First-principles data

We ran PBEsol+DMFT on ZrMnO4 (P21/c, no. 14) and found that its highest long-lived on-site d-electron moment in the paramagnetic (PM) phase is 2.971 Bohr magnetons and its largest instantaneous d-shell moment m_inst is 3.170 Bohr magnetons.

When NbAu2 (P6/mmm, no. 191) is calculated with PBEsol+DMFT, the highest long-lived on-site d-electron moment in the paramagnetic (PM) phase is 0.090 Bohr magnetons, the largest instantaneous d-shell moment m_inst is 1.771 Bohr magnetons and the quasiparticle mass enhancement factor m*/mb is 1.118.

We ran PBEsol+DMFT on ZrNiGe2 (P4/nmm, no. 129) and found that its highest long-lived on-site d-electron moment in the paramagnetic (PM) phase is 0.103 Bohr magnetons, its largest instantaneous d-shell moment m_inst is 0.997 Bohr magnetons and its quasiparticle mass enhancement factor m*/mb is 1.182.

We ran PBEsol+DMFT on TaCo2Ga (P4/mmm, no. 123) and found that its highest long-lived on-site d-electron moment in the paramagnetic (PM) phase is 0.399 Bohr magnetons, its largest instantaneous d-shell moment m_inst is 1.466 Bohr magnetons and its quasiparticle mass enhancement factor m*/mb is 1.610.

We ran PBEsol+DMFT on CoAl3 (P63/mmc, no. 194) (ε = +2.25% along [0001], all other strain components zero) and found that its highest long-lived on-site d-electron moment in the paramagnetic (PM) phase is 0.056 Bohr magnetons, its largest instantaneous d-shell moment m_inst is 1.318 Bohr magnetons and its quasiparticle mass enhancement factor m*/mb is 1.121.

We ran PBEsol+DMFT on HgCr2O4 (mercury chromite) (I41/amd, no. 141) (-3% (100) biaxial strain) and found that its highest long-lived on-site d-electron moment in the paramagnetic (PM) phase is 2.935 Bohr magnetons and its largest instantaneous d-shell moment m_inst is 3.069 Bohr magnetons.

We ran PBEsol+DMFT on Zr6TiV3Ag2 (I4mm) and found that its highest long-lived on-site d-electron moment in the paramagnetic (PM) phase is 1.203 Bohr magnetons, its largest instantaneous d-shell moment m_inst is 2.225 Bohr magnetons and its quasiparticle mass enhancement factor m*/mb is 1.666.

We ran PBEsol+DMFT on NbNiSi (P4/nmm, no. 129) and found that its highest long-lived on-site d-electron moment in the paramagnetic (PM) phase is 0.112 Bohr magnetons, its largest instantaneous d-shell moment m_inst is 1.721 Bohr magnetons and its quasiparticle mass enhancement factor m*/mb is 1.235.

We ran PBEsol+DMFT on FeNi5As (P4/mmm) and found that its highest long-lived on-site d-electron moment in the paramagnetic (PM) phase is 2.693 Bohr magnetons and its largest instantaneous d-shell moment m_inst is 2.864 Bohr magnetons.

We ran PBEsol+DMFT on YMnCoGe2 (I-4m2, no. 119) and found that its highest long-lived on-site d-electron moment in the paramagnetic (PM) phase is 2.326 Bohr magnetons and its largest instantaneous d-shell moment m_inst is 2.814 Bohr magnetons.

When Ti4MoCu3 (P4/mmm) (-1.6% uniaxial strain along [100]) is calculated with PBEsol+DMFT, the highest long-lived on-site d-electron moment in the paramagnetic (PM) phase is 0.612 Bohr magnetons, the largest instantaneous d-shell moment m_inst is 1.752 Bohr magnetons and the quasiparticle mass enhancement factor m*/mb is 1.447.

We ran PBEsol+DMFT on CoPt6In (P4/mmm) (-1% biaxial strain in the (001) plane) (remark: not the ground state) and found that its highest long-lived on-site d-electron moment in the paramagnetic (PM) phase is 1.656 Bohr magnetons, its largest instantaneous d-shell moment m_inst is 1.917 Bohr magnetons and its quasiparticle mass enhancement factor m*/mb is 2.323.

We ran PBEsol+DMFT on Zr2VTe4 (P-1, no. 2) and found that its highest long-lived on-site d-electron moment in the paramagnetic (PM) phase is 2.623 Bohr magnetons and its largest instantaneous d-shell moment m_inst is 2.929 Bohr magnetons.

We ran PBEsol+DMFT on Ti2MoIr2CoAl2 (P-4m2, no. 115) and found that its highest long-lived on-site d-electron moment in the paramagnetic (PM) phase is 0.423 Bohr magnetons, its largest instantaneous d-shell moment m_inst is 1.758 Bohr magnetons and its quasiparticle mass enhancement factor m*/mb is 1.365.

We ran PBEsol+DMFT on PtPdSe3S (P-1, no. 2) (P-1 ordered phase, 42% dissimilar pairs) and found that its highest long-lived on-site d-electron moment in the paramagnetic (PM) phase is 0.025 Bohr magnetons and its largest instantaneous d-shell moment m_inst is 0.986 Bohr magnetons.

We ran PBEsol+DMFT on La2CoRu2Ni (C2/m) (on the lattice of La2IrRu2Ni) and found that its highest long-lived on-site d-electron moment in the paramagnetic (PM) phase is 0.745 Bohr magnetons, its largest instantaneous d-shell moment m_inst is 1.591 Bohr magnetons and its quasiparticle mass enhancement factor m*/mb is 1.689.

When AlB2-type titanium diboride (uniaxial strain ∥ [11-20]: +3.6%) is calculated with PBEsol+DMFT, the highest long-lived on-site d-electron moment in the paramagnetic (PM) phase is 0.053 Bohr magnetons, the largest instantaneous d-shell moment m_inst is 1.553 Bohr magnetons and the quasiparticle mass enhancement factor m*/mb is 1.087.

When Ti3TaTl2C2 (P3m1, no. 156) (pressure: 4.5 GPa) is calculated with PBEsol+DMFT, the highest long-lived on-site d-electron moment in the paramagnetic (PM) phase is 0.124 Bohr magnetons, the largest instantaneous d-shell moment m_inst is 1.565 Bohr magnetons and the quasiparticle mass enhancement factor m*/mb is 1.079.

When Cr2TiVN4 (Cm, no. 8) is calculated with PBEsol+DMFT, the highest long-lived on-site d-electron moment in the paramagnetic (PM) phase is 2.558 Bohr magnetons and the largest instantaneous d-shell moment m_inst is 2.854 Bohr magnetons.

When Fe3Co3Pt2Ni2 (P4mm, no. 99) is calculated with PBEsol+DMFT, the highest long-lived on-site d-electron moment in the paramagnetic (PM) phase is 2.411 Bohr magnetons and the largest instantaneous d-shell moment m_inst is 2.674 Bohr magnetons.

When Fe3InSn2 (P6/mmm) (at 16 GPa) is calculated with PBEsol+DMFT, the highest long-lived on-site d-electron moment in the paramagnetic (PM) phase is 1.274 Bohr magnetons, the largest instantaneous d-shell moment m_inst is 2.011 Bohr magnetons and the quasiparticle mass enhancement factor m*/mb is 3.243.

When BaPd2O3 (Cmmm, no. 65) (fixed BaCu2O3 cell) is calculated with PBEsol+DMFT, the highest long-lived on-site d-electron moment in the paramagnetic (PM) phase is 0.028 Bohr magnetons and the largest instantaneous d-shell moment m_inst is 0.780 Bohr magnetons.

We ran PBEsol+DMFT on RuCoSi (P4/nmm, no. 129) ((001) biaxial strain, ε∥ = +3%, ε⊥ = 0) and found that its highest long-lived on-site d-electron moment in the paramagnetic (PM) phase is 0.332 Bohr magnetons, its largest instantaneous d-shell moment m_inst is 1.523 Bohr magnetons and its quasiparticle mass enhancement factor m*/mb is 1.501.

We ran PBEsol+DMFT on V2ReS6 (Cm, no. 8) (ε = +1.5% along [010], all other strain components zero) and found that its highest long-lived on-site d-electron moment in the paramagnetic (PM) phase is 0.193 Bohr magnetons, its largest instantaneous d-shell moment m_inst is 1.790 Bohr magnetons and its quasiparticle mass enhancement factor m*/mb is 1.162.

We ran PBEsol+DMFT on RhCo3Ni2Ga6 (I4/mmm, no. 139) (+3% (110) biaxial strain) and found that its highest long-lived on-site d-electron moment in the paramagnetic (PM) phase is 0.366 Bohr magnetons, its largest instantaneous d-shell moment m_inst is 1.424 Bohr magnetons and its quasiparticle mass enhancement factor m*/mb is 1.528.

We ran PBEsol+DMFT on TiNbZn4 (F-43m) and found that its highest long-lived on-site d-electron moment in the paramagnetic (PM) phase is 0.443 Bohr magnetons, its largest instantaneous d-shell moment m_inst is 1.862 Bohr magnetons and its quasiparticle mass enhancement factor m*/mb is 1.294.

We ran PBEsol+DMFT on Rh (metallic rhodium) (Fm-3m, no. 225) and found that its highest long-lived on-site d-electron moment in the paramagnetic (PM) phase is 0.120 Bohr magnetons, its largest instantaneous d-shell moment m_inst is 1.322 Bohr magnetons and its quasiparticle mass enhancement factor m*/mb is 1.221.

We ran PBEsol+DMFT on CoIrGe2 (P21) and found that its highest long-lived on-site d-electron moment in the paramagnetic (PM) phase is 0.139 Bohr magnetons, its largest instantaneous d-shell moment m_inst is 1.367 Bohr magnetons and its quasiparticle mass enhancement factor m*/mb is 1.267.

When FeBr2 (ferrous bromide) (C2/m, no. 12) is calculated with PBEsol+DMFT (remark: not the ground state), the highest long-lived on-site d-electron moment in the paramagnetic (PM) phase is 3.879 Bohr magnetons and the largest instantaneous d-shell moment m_inst is 3.895 Bohr magnetons.

When ScMnIr (Imma) is calculated with PBEsol+DMFT, the highest long-lived on-site d-electron moment in the paramagnetic (PM) phase is 1.946 Bohr magnetons and the largest instantaneous d-shell moment m_inst is 2.684 Bohr magnetons.

We ran PBEsol+DMFT on Mn2PtPdNi2 (P4/mmm) (at 4 GPa) and found that its highest long-lived on-site d-electron moment in the paramagnetic (PM) phase is 3.651 Bohr magnetons and its largest instantaneous d-shell moment m_inst is 3.785 Bohr magnetons.

We ran PBEsol+DMFT on CsTcF6 (R-3m) (-3% biaxial strain in the (0001) plane) and found that its highest long-lived on-site d-electron moment in the paramagnetic (PM) phase is 1.809 Bohr magnetons and its largest instantaneous d-shell moment m_inst is 2.152 Bohr magnetons.